Simulation summary

At the r2SCAN+rVV10 level, a film of Fm-3m Pt(100) on Fm-3m CrN(100) (remark: this method failed a lab check: work of separation) shows an ideal work of separation (W<sub>sep</sub>) of 2.66 J m-2.